compound  symmetry  method  remark  result
RbEu$_{2}$F$_{7}$  Cmmm, No. 65  DFT (r2SCAN)  -  electron effective mass m$_{n}$* (density of states) 25 m0; N$_{C}$ (300 K) 3.2e+21 cm⁻³; separation between the lowest conduction band and the next one of the same spin 0.00 eV; energy of the opposite-spin conduction band minimum above the CBM 0.07 eV; valence-band density-of-states effective mass 26 m0; effective valence band density of states (300 K) 3.4e+21 cm⁻³
Sc$_{5}$Sb$_{4}$Te  Immm, No. 71  r²SCAN+rVV10  metallic, and in good metals electrons carry most of the heat  Pugh ratio (K/G) 1.64; longitudinal speed of sound 4.86 km s⁻¹; v$_{t}$ 2.82 km s⁻¹; average sound velocity 3.12 km s⁻¹; Debye temperature 318 K; minimum lattice thermal conductivity 0.68 W/mK
Au$_{4}$AlSn  C2/m, No. 12  DFT (r2SCAN)  -  N(E$_{F}$) 0.27 per eV per atom
CaLa3Ni14  R3m  DFT (r2SCAN)  -  net magnetic moment μ 0.19 μ_B/atom